Simulation summary

| Formula | Space group | Case | Functional | Remark | Result |
|---|---|---|---|---|---|
| PrSeCl | P4/nmm | - | PBEsol | without LO-TO splitting | maximum zone-center phonon frequency (no LO-TO splitting) 276 cm⁻¹ |
| Sc₂InO | R-3m | under 3 GPa pressure | LDA | - | D(E) averaged from about 0.2 eV below to about 0.2 eV above E_F 0.306 states/eV per atom; Fermi velocity averaged over the Fermi surface 4.909 10⁵ m/s |
| Mn₃CoGa₄ | P4/mmm | - | MACE-MPA-0 (machine-learned potential) | - | stiffness matrix element C44 85.61 GPa; Voigt-Reuss-Hill Poisson ratio ν_VRH 0.291; polycrystalline longitudinal sound velocity 5.098 km s⁻¹; transverse acoustic velocity v_T in polycrystalline form 2.767 km s⁻¹; θ_D from elastic constants 387.4 K |
| RuInF₆ | R-3m | - | LDA | not the ground state | magnetization M 0.2 μ_B/atom |
| Pd₄NiCuSn₂ | Pmmm | - | MACE-MPA-0 (machine-learned potential) | - | volume per atom 16 Å³ per atom |